We ran r2SCAN+rVV10 on rhombohedral KGdSe<sub>2</sub> [R-3m] and found that its mean combined spin moment of each Gd atom and the polarization it induces is 7 Bohr magnetons. When monoclinic CuMnTe<sub>4</sub> [P2<sub>1</sub>/c] is calculated with r2SCAN+rVV10, the N(E<sub>F</sub>) is 0.33 per eV per atom.